Relaxed structures from a DFT study of these cases:
- HfCl4 adsorbed on a full inhibitor layer of p-toluidine (bound by toluidine + OH* → C7H8N* + H2O; 4.2 per nm²) on amorphous HfO2 with 6.7 OH per nm²
- the reaction [C7H8N]* + HfCl4 → Cl* + [C7H8N]HfCl3 at a full inhibitor layer of p-toluidine (bound by toluidine + OH* → C7H8N* + H2O; 4.2 per nm²) on amorphous HfO2 with 6.7 OH per nm²
- the reaction O-H* + HfCl4 → O-HfCl3* + HCl at a full inhibitor layer of p-toluidine (bound by toluidine + OH* → C7H8N* + H2O; 4.2 per nm²) on amorphous HfO2 with 6.7 OH per nm²
- HfCl4 adsorbed on a full inhibitor layer of p-toluidine (bound by toluidine + OH* → C7H8N* + H2O; 4.2 per nm²), less one molecule per cell, on amorphous HfO2 with 6.7 OH per nm²
- the reaction HfCl4 → HfCl3* + Cl* at a full inhibitor layer of p-toluidine (bound by toluidine + OH* → C7H8N* + H2O; 4.2 per nm²), less one molecule per cell, on amorphous HfO2 with 6.7 OH per nm²
- the reaction O-H* + HfCl4 → O-HfCl3* + HCl at a full inhibitor layer of p-toluidine (bound by toluidine + OH* → C7H8N* + H2O; 4.2 per nm²), less one molecule per cell, on amorphous HfO2 with 6.7 OH per nm²
- the reaction [C7H8N]* + HfCl4 → Cl* + [C7H8N]HfCl3* at a full inhibitor layer of p-toluidine (bound by toluidine + OH* → C7H8N* + H2O; 4.2 per nm²), less one molecule per cell, on amorphous HfO2 with 6.7 OH per nm²

They can include metastable forms and reference structures, such as a clean host or a free molecule. Learned potentials proposed many of the starting structures, and made any amorphous part.

A slab (C28Cl4H42Hf29N4O59), relaxed in r2SCAN+rVV10 with the first 49 atoms held:
166
Lattice="11.0452 0 0 -0.3012 10.8186 0 0 0 32.5" pbc="T T F"
H 3.936 6.808 6
O 4.147 7.473 6.655
H 0.503 1.544 7.021
H 2.618 3.776 7.005
O 1.034 0.885 7.479
O 1.971 3.436 7.627
H 6.892 8.544 7.691
O 1.544 9.102 7.869
O 9.528 8.735 8.066
Hf 3.057 7.979 8.209
H 4.377 10.627 8.22
O 2.018 6.307 8.3
O 4.565 9.685 8.312
O 6.901 8.257 8.61
Hf -0.088 9.996 8.559
O 10.165 4.413 8.75
Hf 2.333 1.742 8.914
O 4.261 1.958 8.916
Hf 1.026 4.792 8.981
H 6.879 6.044 8.958
O 9.872 0.572 9.287
O 6.962 5.309 9.578
O 7.571 2.533 9.751
Hf 8.725 8.243 9.782
O 1.72 0.124 9.932
Hf 5.617 9.168 10.042
O 1.548 3.061 10.13
Hf 8.717 4.309 10.109
O 3.958 7.954 10.117
Hf 5.618 2.347 10.356
O 9.403 6.454 10.389
O 10.53 9.066 10.431
O 5.564 0.263 10.567
Hf 8.797 1.012 10.78
O 7.66 9.826 10.836
O 0.983 5.385 10.872
O 5.046 4.194 10.951
O 6.887 7.56 10.973
O 9.74 2.813 11.216
Hf 6.206 5.764 11.69
O 1.466 8.172 11.661
Hf 0.733 10.249 11.7
Hf -0.152 6.857 11.828
Hf 0.517 3.438 11.92
O 7.726 4.499 11.956
O 4.279 2.079 12.061
O 6.846 1.814 12.203
Hf 3.387 7.977 12.179
O 5.192 9.052 12.168
O 9.957 0.177 12.259
O 0.989 1.483 12.347
O 4.161 6.108 12.333
O 2.796 10.164 12.547
Hf 5.168 0.303 12.643
O 10.286 5.03 12.572
Hf 4.015 3.999 12.745
O 9.389 8.098 12.791
Hf 7.368 8.68 12.765
O 2.083 3.901 13.191
O 6.723 6.868 13.465
O 6.682 10.443 13.535
Hf 7.442 3.115 13.628
O 5.738 4.242 13.63
O 0.443 9.909 13.718
O 0.384 6.874 13.887
Hf 10.772 1.063 13.986
O -0.082 3.143 14.225
O 3.034 8.103 14.246
O 8.835 1.718 14.291
O 4.389 0.207 14.511
Hf 10.225 5.134 14.548
Hf 10.158 8.595 14.742
Hf 2.244 10.076 14.75
O 8.276 4.678 14.82
O 7.916 8.723 14.883
H 5.703 4.949 14.967
O 1.557 1.213 15.101
O 6.509 1.86 15.064
O 3.201 5.208 15.13
Hf 7.911 0.123 15.192
Hf 1.841 3.309 15.204
O 3.853 2.861 15.386
Hf 7.474 6.635 15.383
Hf 1.928 6.803 15.351
O 9.621 10.514 15.361
O 9.495 6.808 15.582
O 0.748 5.066 15.763
O 0.965 8.626 15.828
O 5.823 5.366 15.886
Hf 4.916 1.304 16.117
O 3.216 10.516 16.678
O 6.585 0.061 16.808
Hf 4.153 4.611 16.874
N 2.904 6.693 17.345
N 6.981 7.32 17.296
H 9.419 8.45 17.327
N 2.135 3.678 17.438
H 3.724 7.303 17.367
H 1.583 1.069 17.539
H 6.309 10.199 17.504
H 2.761 10.412 17.52
O 4.939 2.758 17.644
H 1.548 4.487 17.621
H 0.293 6.17 17.682
H 6.166 6.859 17.695
H 7.2 4.149 17.791
C 8.713 8.875 18.029
C 7.439 8.298 18.151
C 1.784 1.495 18.516
C 0.769 6.63 18.541
C 2.129 6.976 18.498
H 5.227 2.716 18.567
C 2.058 2.86 18.604
N 4.996 5.358 18.71
H 10.12 10.318 18.723
C 7.237 4.414 18.842
C 9.129 9.899 18.867
H 9.21 3.642 19.085
C 6.633 8.784 19.203
H 4.356 5.898 19.285
H 5.654 8.339 19.348
C 6.126 5.059 19.431
C 8.373 4.131 19.577
H 9.984 6.658 19.634
C 2.663 7.614 19.622
H 3.697 7.945 19.61
H 1.18 10.47 19.577
C 1.699 0.714 19.664
C -0.005 6.91 19.654
C 2.193 3.425 19.876
C 8.324 10.383 19.898
H 2.373 4.492 19.97
C 7.072 9.784 20.059
H 10.121 0.937 20.596
H 8.472 1.568 20.653
Cl 5.638 2.048 20.73
C 1.881 7.869 20.746
C 9.082 0.672 20.797
C 6.254 5.432 20.784
C 0.532 7.528 20.786
C 1.83 1.272 20.936
C 8.499 4.474 20.931
H 6.421 10.118 20.86
C 2.065 2.645 21.017
H 10.623 4.64 21.148
H 5.473 6.031 21.237
C 7.416 5.143 21.513
H 2.334 8.359 21.601
C 9.77 4.202 21.674
H 9.988 8.632 21.712
H 9.964 3.13 21.754
H 8.995 0.4 21.853
H 2.146 3.113 21.993
C 10.704 7.843 21.963
H 0.624 10.48 22.024
C 1.688 0.428 22.165
H 10.118 6.972 22.263
H 2.326 10.742 22.408
H 7.515 5.543 22.521
H 9.741 4.61 22.684
Hf 5.797 3.257 22.754
H 0.244 8.172 22.822
H 1.417 1.031 23.032
Cl 4.63 5.123 23.573
Cl 4.468 1.731 23.901
Cl 7.74 2.825 23.939

A slab (C28Cl4H42Hf29N4O59), relaxed in r2SCAN+rVV10 with the first 49 atoms held:
166
Lattice="11.0452 0 0 -0.3012 10.8186 0 0 0 32.5" pbc="T T F"
H 3.936 6.808 6
O 4.147 7.473 6.655
H 0.503 1.544 7.021
H 2.618 3.776 7.005
O 1.034 0.885 7.479
O 1.971 3.436 7.627
H 6.892 8.544 7.691
O 1.544 9.102 7.869
O 9.528 8.735 8.066
Hf 3.057 7.979 8.209
H 4.377 10.627 8.22
O 2.018 6.307 8.3
O 4.565 9.685 8.312
O 6.901 8.257 8.61
Hf -0.088 9.996 8.559
O 10.165 4.413 8.75
Hf 2.333 1.742 8.914
O 4.261 1.958 8.916
Hf 1.026 4.792 8.981
H 6.879 6.044 8.958
O 9.872 0.572 9.287
O 6.962 5.309 9.578
O 7.571 2.533 9.751
Hf 8.725 8.243 9.782
O 1.72 0.124 9.932
Hf 5.617 9.168 10.042
O 1.548 3.061 10.13
Hf 8.717 4.309 10.109
O 3.958 7.954 10.117
Hf 5.618 2.347 10.356
O 9.403 6.454 10.389
O 10.53 9.066 10.431
O 5.564 0.263 10.567
Hf 8.797 1.012 10.78
O 7.66 9.826 10.836
O 0.983 5.385 10.872
O 5.046 4.194 10.951
O 6.887 7.56 10.973
O 9.74 2.813 11.216
Hf 6.206 5.764 11.69
O 1.466 8.172 11.661
Hf 0.733 10.249 11.7
Hf -0.152 6.857 11.828
Hf 0.517 3.438 11.92
O 7.726 4.499 11.956
O 4.279 2.079 12.061
O 6.846 1.814 12.203
Hf 3.387 7.977 12.179
O 5.192 9.052 12.168
O 9.968 0.181 12.24
O 1.008 1.496 12.329
O 4.213 6.119 12.368
O 2.811 10.169 12.518
Hf 5.148 0.279 12.644
O 10.261 5.047 12.565
Hf 7.376 8.689 12.749
Hf 4.035 3.946 12.824
O 9.407 8.118 12.759
O 2.077 4.013 13.164
O 6.803 6.868 13.491
O 6.674 10.428 13.513
Hf 7.473 3.177 13.575
O 5.787 4.237 13.69
O 0.461 9.924 13.696
O 0.373 6.883 13.9
Hf 10.765 1.093 13.95
O 10.945 3.173 14.158
O 2.959 8.119 14.243
O 8.812 1.751 14.268
O 4.402 0.157 14.526
Hf 10.209 5.159 14.541
Hf 10.171 8.618 14.699
Hf 2.232 10.066 14.739
O 8.257 4.741 14.825
O 3.825 2.834 14.925
O 7.993 8.749 14.859
H 5.791 5.042 15.039
O 1.491 1.274 15.057
Hf 1.839 3.292 15.125
Hf 7.951 0.139 15.16
O 3.24 5.36 15.175
O 6.54 1.647 15.342
O 9.677 10.548 15.296
Hf 1.859 6.83 15.406
Hf 7.485 6.761 15.437
O 9.504 6.838 15.59
O 0.746 5.042 15.749
O 0.938 8.666 15.84
O 5.879 5.528 15.922
Hf 4.713 1.44 16.063
Cl 5.384 8.763 16.382
O 2.9 10.796 16.62
Hf 4.143 4.934 16.93
O 7.75 10.574 17.221
O 5.01 3.113 17.323
N 2.329 3.564 17.315
H 9.808 8.649 17.324
H 2.666 0.036 17.419
H 1.572 4.242 17.424
N 2.628 6.653 17.52
N 7.488 7.35 17.717
H 3.236 7.459 17.693
H 8.659 0.279 17.762
H 0.176 5.483 17.827
H 0.536 1.611 17.869
H 7.298 4.211 17.946
H 5.58 3.002 18.102
H 6.77 6.715 18.104
C 9.654 8.319 18.34
Cl 5.423 0.487 18.484
C 2.215 2.785 18.524
Hf 6.735 9.3 18.522
C 1.176 1.869 18.711
N 5.109 5.574 18.717
C 1.911 6.389 18.732
C 8.529 7.546 18.667
C 0.706 5.678 18.751
C 7.089 4.164 19.012
H 0.378 9.297 19.018
H 4.569 6.205 19.298
C 10.563 8.704 19.31
H 8.764 2.89 19.415
H 3.816 3.806 19.523
C 5.989 4.871 19.534
C 3.022 3.082 19.621
C 7.934 3.441 19.848
H 10.276 4.682 19.927
C 0.165 5.231 19.947
C 0.905 1.347 19.978
C 2.442 6.77 19.964
C 8.37 7.161 20.013
H 3.294 7.437 19.995
H 0.049 0.692 20.107
Cl 7.995 10.643 20.12
H 7.528 6.548 20.299
Cl 5.375 8.486 20.306
C 10.363 8.38 20.649
C 2.767 2.544 20.868
C 5.811 4.843 20.93
C 9.268 7.581 20.972
C 1.683 1.698 21.084
C 7.749 3.406 21.228
C 0.77 5.504 21.173
C 1.898 6.315 21.156
H 1.138 9.29 21.34
H 4.98 5.394 21.359
H 9.604 2.412 21.648
H 3.4 2.834 21.701
C 6.675 4.135 21.747
C 0.19 8.922 21.731
H 9.099 7.302 22.007
C 8.636 2.591 22.119
H 2.361 6.615 22.091
H 10.722 9.751 22.222
H 8.19 1.614 22.321
H 10.143 5.06 22.443
C 1.375 1.238 22.479
C 0.188 4.989 22.452
H 0.393 8.169 22.493
H 0.312 1.038 22.612
H 0.434 3.934 22.599
H 1.92 0.325 22.733
H 6.507 4.138 22.82
H 8.804 3.086 23.078
H 1.671 1.998 23.204
H 0.566 5.541 23.315

A slab (C28H42Hf28N4O59), relaxed in r2SCAN+rVV10 with the first 49 atoms held:
161
Lattice="11.0452 0 0 -0.3012 10.8186 0 0 0 30" pbc="T T F"
H 3.936 6.808 6
O 4.147 7.473 6.655
H 0.503 1.544 7.021
H 2.618 3.776 7.005
O 1.034 0.885 7.479
O 1.971 3.436 7.627
H 6.892 8.544 7.691
O 1.544 9.102 7.87
O 9.528 8.735 8.066
Hf 3.057 7.979 8.209
H 4.377 10.627 8.22
O 2.018 6.307 8.3
O 4.565 9.685 8.312
O 6.901 8.257 8.61
Hf -0.088 9.996 8.559
O 10.165 4.413 8.75
Hf 2.333 1.742 8.914
O 4.261 1.958 8.916
Hf 1.026 4.792 8.981
H 6.879 6.044 8.958
O 9.872 0.572 9.287
O 6.962 5.309 9.578
O 7.571 2.533 9.751
Hf 8.725 8.243 9.782
O 1.72 0.124 9.932
Hf 5.617 9.168 10.042
O 1.548 3.061 10.13
Hf 8.717 4.309 10.109
O 3.958 7.954 10.117
Hf 5.618 2.347 10.356
O 9.403 6.454 10.389
O 10.53 9.066 10.431
O 5.564 0.263 10.567
Hf 8.797 1.012 10.78
O 7.66 9.826 10.836
O 0.983 5.385 10.872
O 5.046 4.194 10.951
O 6.887 7.56 10.973
O 9.74 2.813 11.216
Hf 6.206 5.764 11.69
O 1.466 8.172 11.661
Hf 0.733 10.249 11.7
Hf -0.152 6.857 11.828
Hf 0.517 3.438 11.92
O 7.726 4.499 11.956
O 4.279 2.079 12.061
O 6.846 1.814 12.203
Hf 3.387 7.977 12.179
O 5.192 9.052 12.168
O 9.955 0.176 12.261
O 0.987 1.482 12.346
O 4.161 6.109 12.331
O 2.793 10.165 12.548
Hf 5.172 0.304 12.643
O 10.287 5.031 12.574
Hf 4.013 4 12.742
O 9.39 8.097 12.791
Hf 7.37 8.681 12.764
O 2.083 3.9 13.189
O 6.724 6.87 13.465
O 6.685 10.444 13.531
Hf 7.443 3.117 13.627
O 5.738 4.243 13.623
O 0.442 9.908 13.718
O 0.385 6.873 13.892
Hf 10.772 1.063 13.986
O -0.084 3.143 14.224
O 3.029 8.1 14.248
O 8.836 1.719 14.293
O 4.397 0.187 14.512
Hf 10.223 5.136 14.551
Hf 10.158 8.595 14.743
O 8.274 4.679 14.82
Hf 2.243 10.074 14.751
H 5.696 4.957 14.949
O 7.919 8.727 14.881
O 6.504 1.859 15.049
O 1.555 1.212 15.098
O 3.196 5.21 15.13
Hf 7.911 0.126 15.188
Hf 1.839 3.309 15.204
O 3.849 2.858 15.387
Hf 7.469 6.639 15.385
Hf 1.925 6.8 15.359
O 9.621 10.516 15.367
O 9.492 6.811 15.588
O 0.746 5.062 15.769
O 0.965 8.627 15.834
O 5.815 5.372 15.868
Hf 4.913 1.304 16.107
O 3.203 10.538 16.681
O 6.59 0.083 16.811
Hf 4.161 4.614 16.875
N 6.949 7.346 17.28
N 2.135 3.645 17.433
N 2.893 6.663 17.366
H 3.711 7.276 17.407
H 9.391 8.465 17.37
H 6.309 10.223 17.509
H 2.724 10.475 17.515
H 1.423 1.063 17.552
O 4.964 2.756 17.639
H 7.209 4.144 17.609
H 1.545 4.446 17.646
H 0.279 6.132 17.673
H 6.148 6.857 17.68
C 7.389 8.322 18.143
C 8.67 8.891 18.057
C 1.736 1.465 18.512
H 5.475 2.814 18.456
C 0.745 6.586 18.54
C 2.107 6.923 18.516
C 2.108 2.808 18.587
C 7.29 4.355 18.67
N 5.059 5.349 18.673
H 9.27 3.554 18.787
H 10.068 10.322 18.794
C 9.069 9.912 18.907
C 6.553 8.823 19.165
C 8.466 4.037 19.338
C 6.224 4.991 19.339
H 4.463 5.888 19.292
H 5.565 8.389 19.277
H 9.944 6.618 19.605
C -0.046 6.869 19.641
H 1.135 10.438 19.574
C 1.725 0.665 19.653
C 2.633 7.538 19.659
H 3.675 7.842 19.673
C 2.409 3.337 19.846
H 2.66 4.389 19.932
C 8.237 10.407 19.91
C 6.972 9.827 20.027
H 10.023 0.955 20.651
H 8.381 1.591 20.692
H 10.644 3.518 20.712
C 8.654 4.332 20.687
C 6.419 5.288 20.701
C 8.98 0.687 20.83
C 0.477 7.483 20.778
C 1.835 7.796 20.768
H 6.295 10.174 20.803
C 2.038 1.189 20.907
C 2.365 2.543 20.981
H 5.622 5.79 21.244
C 7.599 4.967 21.35
C 9.931 3.984 21.393
H 2.281 8.268 21.636
H 10.415 4.871 21.812
H 10.167 8.828 21.763
H 8.881 0.394 21.88
H 2.581 2.986 21.948
C 10.629 7.848 21.927
H 9.809 7.135 22.033
C 2.009 0.337 22.141
H 0.961 10.366 22.058
H 9.758 3.29 22.221
H 2.675 10.673 22.316
H 7.706 5.216 22.402
H 0.134 7.891 22.869
H 1.78 0.933 23.026

A slab (C28H42Hf28N4O59), relaxed in r2SCAN+rVV10 with the first 49 atoms held:
161
Lattice="11.0452 0 0 -0.3012 10.8186 0 0 0 30" pbc="T T F"
H 3.936 6.808 6
O 4.147 7.473 6.655
H 0.503 1.544 7.021
H 2.618 3.776 7.005
O 1.034 0.885 7.479
O 1.971 3.436 7.627
H 6.892 8.544 7.691
O 1.544 9.102 7.87
O 9.528 8.735 8.066
Hf 3.057 7.979 8.209
H 4.377 10.627 8.22
O 2.018 6.307 8.3
O 4.565 9.685 8.312
O 6.901 8.257 8.61
Hf -0.088 9.996 8.559
O 10.165 4.413 8.75
Hf 2.333 1.742 8.914
O 4.261 1.958 8.916
Hf 1.026 4.792 8.981
H 6.879 6.044 8.958
O 9.872 0.572 9.287
O 6.962 5.309 9.578
O 7.571 2.533 9.751
Hf 8.725 8.243 9.782
O 1.72 0.124 9.932
Hf 5.617 9.168 10.042
O 1.548 3.061 10.13
Hf 8.717 4.309 10.109
O 3.958 7.954 10.117
Hf 5.618 2.347 10.356
O 9.403 6.454 10.389
O 10.53 9.066 10.431
O 5.564 0.263 10.567
Hf 8.797 1.012 10.78
O 7.66 9.826 10.836
O 0.983 5.385 10.872
O 5.046 4.194 10.951
O 6.887 7.56 10.973
O 9.74 2.813 11.216
Hf 6.206 5.764 11.69
O 1.466 8.172 11.661
Hf 0.733 10.249 11.7
Hf -0.152 6.857 11.828
Hf 0.517 3.438 11.92
O 7.726 4.499 11.956
O 4.279 2.079 12.061
O 6.846 1.814 12.203
Hf 3.387 7.977 12.179
O 5.192 9.052 12.168
O 9.956 0.176 12.26
O 0.988 1.482 12.346
O 4.162 6.109 12.331
O 2.794 10.165 12.547
Hf 5.171 0.303 12.642
O 10.287 5.031 12.574
Hf 4.013 3.999 12.742
O 9.391 8.098 12.791
Hf 7.37 8.681 12.764
O 2.083 3.899 13.189
O 6.725 6.87 13.465
O 6.684 10.444 13.532
Hf 7.443 3.117 13.627
O 5.737 4.242 13.624
O 0.443 9.908 13.718
O 0.385 6.873 13.891
Hf 10.772 1.063 13.986
O -0.083 3.143 14.224
O 3.03 8.101 14.248
O 8.836 1.719 14.291
O 4.396 0.191 14.512
Hf 10.224 5.135 14.551
Hf 10.159 8.595 14.742
O 8.274 4.679 14.82
Hf 2.242 10.077 14.751
H 5.696 4.96 14.948
O 7.918 8.726 14.882
O 6.505 1.858 15.05
O 1.554 1.212 15.099
O 3.195 5.209 15.129
Hf 7.911 0.125 15.189
Hf 1.838 3.31 15.206
O 3.849 2.858 15.389
Hf 7.471 6.64 15.385
Hf 1.925 6.801 15.358
O 9.621 10.516 15.364
O 9.493 6.81 15.587
O 0.745 5.062 15.77
O 0.965 8.627 15.833
O 5.815 5.378 15.867
Hf 4.914 1.306 16.107
O 3.202 10.54 16.682
O 6.589 0.081 16.811
Hf 4.162 4.616 16.874
N 6.961 7.341 17.286
H 9.4 8.462 17.346
N 2.135 3.647 17.435
N 2.896 6.668 17.361
H 3.715 7.279 17.397
H 6.308 10.222 17.508
H 2.725 10.475 17.516
H 1.424 1.065 17.579
O 4.974 2.762 17.637
H 7.223 4.192 17.615
H 1.547 4.448 17.648
H 0.287 6.123 17.691
H 6.159 6.857 17.691
C 8.685 8.895 18.035
C 7.406 8.322 18.139
H 5.491 2.821 18.45
C 1.749 1.472 18.532
C 2.115 6.935 18.513
C 2.12 2.816 18.594
C 0.756 6.588 18.551
C 7.29 4.378 18.681
N 5.052 5.351 18.676
H 10.085 10.341 18.737
H 9.283 3.612 18.799
C 9.089 9.929 18.866
C 6.579 8.832 19.166
H 4.448 5.883 19.295
H 5.594 8.396 19.294
C 8.465 4.066 19.353
C 6.208 4.983 19.352
H 9.963 6.619 19.631
C 2.646 7.565 19.645
H 3.685 7.877 19.645
H 1.167 10.453 19.611
C 1.757 0.68 19.678
C -0.028 6.876 19.655
C 2.437 3.354 19.846
H 2.685 4.408 19.921
C 8.263 10.436 19.869
C 7.002 9.851 20.007
H 10.015 1.066 20.515
H 8.343 1.587 20.717
H 10.654 3.597 20.734
C 8.633 4.333 20.711
C 6.377 5.239 20.726
C 9.012 0.724 20.776
C 0.5 7.507 20.782
C 1.855 7.828 20.758
H 6.331 10.208 20.783
C 2.094 1.21 20.924
C 2.42 2.565 20.985
H 5.562 5.704 21.275
C 9.91 3.996 21.424
C 7.558 4.926 21.379
H 2.305 8.313 21.617
H 10.157 8.834 21.74
H 9.03 0.401 21.821
H 2.659 3.015 21.943
H 10.348 4.874 21.905
C 10.658 7.879 21.933
H 9.868 7.14 22.079
H 1.009 10.421 22.118
C 2.094 0.36 22.159
H 9.746 3.247 22.205
H 2.747 10.654 22.278
H 7.648 5.148 22.439
H 0.175 7.977 22.863
H 1.94 0.964 23.054

A slab (C28H42Hf28N4O59), relaxed in r2SCAN+rVV10 with the first 49 atoms held:
161
Lattice="11.0452 0 0 -0.3012 10.8186 0 0 0 30" pbc="T T F"
H 3.936 6.808 6
O 4.147 7.473 6.655
H 0.503 1.544 7.021
H 2.618 3.776 7.005
O 1.034 0.885 7.479
O 1.971 3.436 7.627
H 6.892 8.544 7.691
O 1.544 9.102 7.87
O 9.528 8.735 8.066
Hf 3.057 7.979 8.209
H 4.377 10.627 8.22
O 2.018 6.307 8.3
O 4.565 9.685 8.312
O 6.901 8.257 8.61
Hf -0.088 9.996 8.559
O 10.165 4.413 8.75
Hf 2.333 1.742 8.914
O 4.261 1.958 8.916
Hf 1.026 4.792 8.981
H 6.879 6.044 8.958
O 9.872 0.572 9.287
O 6.962 5.309 9.578
O 7.571 2.533 9.751
Hf 8.725 8.243 9.782
O 1.72 0.124 9.932
Hf 5.617 9.168 10.042
O 1.548 3.061 10.13
Hf 8.717 4.309 10.109
O 3.958 7.954 10.117
Hf 5.618 2.347 10.356
O 9.403 6.454 10.389
O 10.53 9.066 10.431
O 5.564 0.263 10.567
Hf 8.797 1.012 10.78
O 7.66 9.826 10.836
O 0.983 5.385 10.872
O 5.046 4.194 10.951
O 6.887 7.56 10.973
O 9.74 2.813 11.216
Hf 6.206 5.764 11.69
O 1.466 8.172 11.661
Hf 0.733 10.249 11.7
Hf -0.152 6.857 11.828
Hf 0.517 3.438 11.92
O 7.726 4.499 11.956
O 4.279 2.079 12.061
O 6.846 1.814 12.203
Hf 3.387 7.977 12.179
O 5.192 9.052 12.168
O 9.954 0.176 12.261
O 0.987 1.481 12.346
O 4.161 6.108 12.33
O 2.794 10.165 12.548
Hf 5.171 0.303 12.643
O 10.286 5.031 12.574
Hf 4.013 4 12.743
O 9.391 8.098 12.791
Hf 7.37 8.681 12.764
O 2.083 3.899 13.188
O 6.725 6.87 13.465
O 6.685 10.444 13.532
Hf 7.443 3.117 13.626
O 5.739 4.244 13.624
O 0.442 9.907 13.718
O 0.386 6.872 13.891
Hf 10.772 1.063 13.986
O -0.083 3.143 14.223
O 3.03 8.101 14.248
O 8.836 1.719 14.294
O 4.397 0.188 14.513
Hf 10.224 5.134 14.551
Hf 10.159 8.595 14.743
O 8.274 4.679 14.82
Hf 2.242 10.076 14.751
H 5.697 4.96 14.948
O 7.918 8.726 14.882
O 6.504 1.86 15.048
O 1.554 1.212 15.098
O 3.196 5.21 15.128
Hf 7.911 0.125 15.19
Hf 1.839 3.309 15.204
O 3.849 2.858 15.383
Hf 7.471 6.64 15.385
Hf 1.925 6.8 15.357
O 9.621 10.515 15.365
O 9.494 6.811 15.587
O 0.746 5.061 15.77
O 0.965 8.628 15.834
O 5.815 5.377 15.867
Hf 4.913 1.307 16.106
O 3.2 10.543 16.683
O 6.589 0.083 16.81
Hf 4.163 4.619 16.874
N 6.958 7.343 17.285
H 9.396 8.47 17.346
N 2.138 3.646 17.434
N 2.896 6.668 17.361
H 3.713 7.283 17.396
H 6.308 10.224 17.508
H 2.72 10.478 17.515
H 1.42 1.065 17.576
O 4.97 2.764 17.636
H 7.215 4.17 17.615
H 1.549 4.448 17.644
H 0.289 6.111 17.693
H 6.157 6.859 17.689
C 8.68 8.9 18.034
C 7.402 8.325 18.139
H 5.486 2.823 18.449
C 1.738 1.474 18.53
C 0.756 6.583 18.55
C 2.113 6.937 18.511
C 2.114 2.816 18.593
C 7.288 4.369 18.679
N 5.055 5.354 18.675
H 10.074 10.352 18.735
H 9.275 3.585 18.798
C 9.081 9.936 18.866
C 6.575 8.831 19.166
C 8.464 4.056 19.349
C 6.215 4.992 19.347
H 4.455 5.893 19.292
H 5.592 8.392 19.296
H 9.962 6.612 19.628
C 2.64 7.576 19.639
H 3.677 7.896 19.639
H 1.133 10.458 19.611
C 1.728 0.685 19.679
C -0.031 6.875 19.652
C 2.424 3.355 19.846
H 2.678 4.407 19.922
C 8.254 10.44 19.87
C 6.996 9.85 20.009
H 9.993 1.09 20.5
H 8.317 1.578 20.743
H 10.655 3.581 20.725
C 8.642 4.34 20.702
C 6.396 5.272 20.715
C 1.847 7.844 20.75
C 9.003 0.727 20.778
C 0.493 7.516 20.775
H 6.325 10.204 20.786
C 2.05 1.217 20.927
C 2.385 2.57 20.987
H 5.592 5.759 21.259
C 9.918 3.998 21.413
C 7.577 4.956 21.366
H 2.293 8.339 21.606
H 10.154 8.848 21.732
H 9.049 0.393 21.819
H 2.613 3.021 21.948
H 10.37 4.878 21.88
C 10.649 7.89 21.923
H 9.854 7.156 22.063
H 0.986 10.395 22.089
C 2.023 0.376 22.169
H 9.75 3.262 22.206
H 7.677 5.196 22.421
H 2.694 10.728 22.354
H 0.162 7.983 22.856
H 1.781 0.978 23.045
